Simulation summary

According to PBEsol ΔSCF on r2SCAN geometries, P on O's site in alpha-Al2O3 (R-3c) (charge -1, atom: Al with 5 O at 1.81 to 2.16 Å and 1 P at 2.09 Å, 2.1 Å from the defect) (remark: such values missed their lab check, which had only other elements) has a core-level Al 2p binding-energy shift (relative to the perfect crystal) of -1.47 eV.
At the HSE06 ΔSCF on r2SCAN geometries level, Alᵢ in aluminium nitride (charge +1, atom: Al with 4 N at 1.84 to 1.97 Å and 1 Al at 2.49 Å, bonded to the defect's own Al) (remark: such values missed their lab check, which had only other elements) shows a core-level Al 2p binding-energy shift (relative to the perfect crystal) of 1.01 eV.